First-principles data

Q: What does r²SCAN give for CdZn4S5 in No. 160?
A: The harmonic mean of the directional hole effective masses is 0.586 m0.

Q: What does revPBE give for Li2PbHfSe4 in Pmm2?
A: The harmonic mean of the directional hole effective masses is 0.540 m0.

Task: estimate the rSCAN result for K2PdC2 in No. 164 (remark: doubtful).
Answer: harmonic mean of the directional hole effective masses 0.756 m0

Task: estimate the GGA-PBEsol result for ScGa5Al2O12 in R3.
Answer: harmonic mean of the directional hole effective masses 2.190 m0

Q: What does GGA-PBEsol give for a freestanding sheet of GeS (uniaxial strain εyy = +0.8%, y in-plane and ⊥ shortest lattice vector)?
A: The harmonic mean of the directional hole effective masses is 0.198 m0, the energy relative to the unstrained structure is 0.027 meV per atom and the 2D uniaxial stress σ (positive in tension) is 0.085 N/m.

Q: What does GGA-PBEsol give for KCuTiN2 in P-4m2 (+0.5% biaxial strain in the (001) plane)?
A: The harmonic mean of the directional hole effective masses is 1.452 m0, the energy relative to the unstrained structure is 0.370 meV per atom and the direction-averaged in-plane stress σip (positive for tension) is 1.322 GPa.

Task: estimate the GGA-PBE result for HfGeO4 in No. 115 (remark: doubtful).
Answer: harmonic mean of the directional hole effective masses 1.692 m0

Q: What does r²SCAN give for HfZr3O8 in No. 38 (-3% equibiaxial strain in (001)) (remark: doubtful)?
A: The harmonic mean of the directional hole effective masses is 1.181 m0.

Task: estimate the LDA result for rutile (TiO2).
Answer: harmonic mean of the directional hole effective masses 3.553 m0
Measurements on TiO2 (anatase, I41/amd) find a hole mass of 0.8 m_e.

Q: What does PW91 give for wurtzite SnC in No. 186 (+1.5% equibiaxial strain in (0001))?
A: The harmonic mean of the directional hole effective masses is 0.169 m0.

Q: What does GGA-PBEsol give for Al3PAs2 in No. 186?
A: The harmonic mean of the directional hole effective masses is 0.319 m0.

Task: estimate the GGA-PBEsol result for Y2InGaO6 in No. 187 (fixed Sc2InGaO6 cell).
Answer: harmonic mean of the directional hole effective masses 1.224 m0

Q: What does GGA-PBEsol give for Li4Ti2SnSiO10 in P-4m2?
A: The harmonic mean of the directional hole effective masses is 1.570 m0.

Task: estimate the PBE+D3(BJ) result for a sheet of AsSbSTe2 (+3% biaxial strain in its plane).
Answer: harmonic mean of the directional hole effective masses 0.545 m0, energy relative to the unstrained structure 14.84 meV per atom and average in-plane stress σ2D (+ tensile, − compressive) 2.509 N/m

Task: estimate the LDA result for Al2AsSb in No. 160.
Answer: harmonic mean of the directional hole effective masses 0.233 m0

Q: What does GFN1-xTB (tight binding) give for GeSi2 in No. 164 (+2% (0001) biaxial strain, out-of-plane dimension fixed)?
A: The harmonic mean of the directional hole effective masses is 0.313 m0, the energy relative to the unstrained structure is 10.20 meV per atom and the direction-averaged in-plane stress σip (positive for tension) is 3.374 GPa.